DFT results

## YRhBi2 intermetallic (P4/nmm, tetragonal)
r²SCAN+rVV10 results
electrons per atom (filled shells, Y 4d): 2.1
band centre from the Fermi level (filled shells, Y 4d): -2.66 eV
electrons per atom (filled shells, Rh 4d): 8.5
band centre from the Fermi level (filled shells, Rh 4d): -2.66 eV
electrons per atom (filled shells, Bi 6s): 1.7
band centre from the Fermi level (filled shells, Bi 6s): -11.34 eV

## C20H34N4O4S2 (P-1, triclinic)
r²SCAN+rVV10 results
electrons per atom (filled shells, N 2p): 3.8
band centre from the valence band top (filled shells, N 2p): -5.32 eV
electrons per atom (filled shells, S 3p): 3.9
band centre from the valence band top (filled shells, S 3p): -3.79 eV

## Sr2IrAu3Ga4 intermetallic (P-4m2, tetragonal)
r2SCAN meta-GGA results
electrons per atom (filled shells, Ir 5d): 8.2
band centre from the Fermi level (filled shells, Ir 5d): -2.49 eV
electrons per atom (filled shells, Au 5d): 9.6
band centre from the Fermi level (filled shells, Au 5d): -5.25 eV
electrons per atom (filled shells, Ga 4s): 1.4
band centre from the Fermi level (filled shells, Ga 4s): -6.49 eV

## As6NiP2Ru3 (P2/m, monoclinic)
r2SCAN meta-GGA results
electrons per atom (filled shells, As 4p): 3.3
band centre from the Fermi level (filled shells, As 4p): -4.30 eV
electrons per atom (filled shells, P 3p): 3.3
band centre from the Fermi level (filled shells, P 3p): -4.43 eV

## ScMgIrPt (F-43m)
r2SCAN meta-GGA results
electrons per atom (filled shells, Sc 3d): 1.9
band centre from the Fermi level (filled shells, Sc 3d): -3.11 eV
electrons per atom (filled shells, Ir 5d): 8.3
band centre from the Fermi level (filled shells, Ir 5d): -2.72 eV
electrons per atom (filled shells, Pt 5d): 9.1
band centre from the Fermi level (filled shells, Pt 5d): -3.92 eV

## As2CuF8 (C2/m, monoclinic)
r²SCAN+U+rVV10 results
electrons per atom (filled shells, F 2p): 5.6
band centre from the valence band top (filled shells, F 2p): -3.26 eV

## C3Mo2P3Zr4 (C2/c, monoclinic)
r2SCAN meta-GGA results
electrons per atom (filled shells, Zr 4d): 2.9
electrons per atom (filled shells, Mo 4d): 5.1
band centre from the Fermi level (filled shells, Mo 4d): -3.44 eV
electrons per atom (filled shells, C 2p): 3.2
band centre from the Fermi level (filled shells, C 2p): -4.02 eV
electrons per atom (filled shells, P 3p): 3.7

## SrLaAuZn (P4mm)
r2SCAN meta-GGA results
electrons per atom (filled shells, La 5d): 2.7
band centre from the Fermi level (filled shells, La 5d): -1.99 eV
electrons per atom (filled shells, La 4f): 0.2
band centre from the Fermi level (filled shells, La 4f): -1.60 eV
electrons per atom (filled shells, Au 5d): 9.7
band centre from the Fermi level (filled shells, Au 5d): -4.72 eV

## FeCoRh2 intermetallic (I-4m2, tetragonal)
r2SCAN meta-GGA results
electrons per atom (filled shells, Fe 3d): 6.5
band centre from the Fermi level (filled shells, Fe 3d): -3.22 eV
electrons per atom (filled shells, Co 3d): 7.6
band centre from the Fermi level (filled shells, Co 3d): -2.82 eV
electrons per atom (filled shells, Rh 4d): 8.4
band centre from the Fermi level (filled shells, Rh 4d): -2.78 eV

## IrIn2Ga intermetallic (I41/amd, tetragonal)
r2SCAN meta-GGA results
electrons per atom (filled shells, Ir 5d): 8.0
band centre from the valence band top (filled shells, Ir 5d): -3.17 eV
electrons per atom (filled shells, In 5s): 1.3
band centre from the valence band top (filled shells, In 5s): -5.36 eV
electrons per atom (filled shells, In 5p): 1.6
band centre from the valence band top (filled shells, In 5p): -2.90 eV

## Sc4Rh5Al (P4/mmm)
r2SCAN meta-GGA results
electrons per atom (filled shells, Sc 3d): 1.8
band centre from the Fermi level (filled shells, Sc 3d): -2.78 eV
electrons per atom (filled shells, Rh 4d): 8.4
band centre from the Fermi level (filled shells, Rh 4d): -2.99 eV
electrons per atom (filled shells, Al 3p): 2.1
band centre from the Fermi level (filled shells, Al 3p): -3.94 eV

## lanthanum zinc antimonide La2ZnSb (Amm2, orthorhombic)
r²SCAN+rVV10 results
electrons per atom (filled shells, La 5d): 2.3
band centre from the Fermi level (filled shells, La 5d): -1.68 eV
electrons per atom (filled shells, La 4f): 0.1
band centre from the Fermi level (filled shells, La 4f): -1.59 eV
electrons per atom (filled shells, Zn 3d): 9.9
band centre from the Fermi level (filled shells, Zn 3d): -7.26 eV

## C10H14CrN2NaO8 (C2/c, monoclinic)
r²SCAN+rVV10 results
electrons per atom (filled shells, Cr 3d): 4.2
band centre from the valence band top (filled shells, Cr 3d): -1.72 eV
electrons per atom (filled shells, C 2p): 2.5
band centre from the valence band top (filled shells, C 2p): -5.93 eV
electrons per atom (filled shells, O 2p): 4.7
band centre from the valence band top (filled shells, O 2p): -3.74 eV

## Ag3GaAl4 intermetallic (Pmn21, orthorhombic)
r2SCAN meta-GGA results
electrons per atom (filled shells, Al 3p): 2.2
band centre from the Fermi level (filled shells, Al 3p): -4.04 eV

## strontium aluminum molybdenum oxide Sr6AlMo3O14 (C2, monoclinic)
r²SCAN+U results
electrons per atom (filled shells, Al 3p): 0.6
band centre from the valence band top (filled shells, Al 3p): -5.04 eV
electrons per atom (filled shells, Mo 4d): 3.7
band centre from the valence band top (filled shells, Mo 4d): -4.36 eV
electrons per atom (filled shells, O 2p): 5.1
band centre from the valence band top (filled shells, O 2p): -3.66 eV

## La6Pt3Ag intermetallic (P21/m, monoclinic)
r2SCAN meta-GGA results
electrons per atom (filled shells, Ag 4d): 9.7
band centre from the Fermi level (filled shells, Ag 4d): -5.26 eV

## Y2Rh2Sn3 intermetallic (C2/m, monoclinic)
r2SCAN meta-GGA results
electrons per atom (filled shells, Sn 5p): 2.8
band centre from the Fermi level (filled shells, Sn 5p): -3.28 eV

## C17H12MnNO4 (P-1, triclinic)
r²SCAN+rVV10 results
electrons per atom (filled shells, N 2p): 3.5
band centre from the valence band top (filled shells, N 2p): -5.21 eV
electrons per atom (filled shells, H 1s): 0.7
band centre from the valence band top (filled shells, H 1s): -5.80 eV
electrons per atom (filled shells, Mn 3d): 5.8
band centre from the valence band top (filled shells, Mn 3d): -1.75 eV

## silver manganese indium chloride AgMnInCl6 (P42nm, tetragonal)
r²SCAN+U results
electrons per atom (filled shells, Ag 4d): 9.9
band centre from the valence band top (filled shells, Ag 4d): -1.56 eV
electrons per atom (filled shells, Mn 3d): 5.2
band centre from the valence band top (filled shells, Mn 3d): -3.34 eV
electrons per atom (filled shells, In 5s): 0.8
band centre from the valence band top (filled shells, In 5s): -7.28 eV

## inverse spinel CuGa2O4 (Imma, orthorhombic)
r2SCAN meta-GGA results
electrons per atom (filled shells, O 2p): 5.0
band centre from the valence band top (filled shells, O 2p): -4.21 eV

## Sc4Ag3Ga intermetallic (R-3m, rhombohedral)
r2SCAN meta-GGA results
electrons per atom (filled shells, Ga 4p): 3.0
band centre from the Fermi level (filled shells, Ga 4p): -2.17 eV

## yttrium copper silicide Y3Cu4Si2 (C2/m, monoclinic)
r2SCAN meta-GGA results
electrons per atom (filled shells, Y 4d): 2.1
band centre from the Fermi level (filled shells, Y 4d): -2.50 eV
electrons per atom (filled shells, Cu 3d): 9.7
band centre from the Fermi level (filled shells, Cu 3d): -3.33 eV
electrons per atom (filled shells, Si 3p): 3.5
band centre from the Fermi level (filled shells, Si 3p): -2.61 eV

## K3TlU2Se6 (C2/m)
r²SCAN+rVV10 results
electrons per atom (filled shells, K 3p): 6.0
band centre from the valence band top (filled shells, K 3p): -13.96 eV
electrons per atom (filled shells, Tl 6s): 1.9
band centre from the valence band top (filled shells, Tl 6s): -4.19 eV
electrons per atom (filled shells, Tl 6p): 1.1
electrons per atom (filled shells, U 6d): 2.3

## Hf2Pd3Pt3 intermetallic (Pmmm, orthorhombic)
r2SCAN meta-GGA results
electrons per atom (filled shells, Hf 5d): 2.8
band centre from the Fermi level (filled shells, Hf 5d): -4.51 eV
electrons per atom (filled shells, Pd 4d): 9.2
band centre from the Fermi level (filled shells, Pd 4d): -4.22 eV
electrons per atom (filled shells, Pt 5d): 9.0
band centre from the Fermi level (filled shells, Pt 5d): -4.45 eV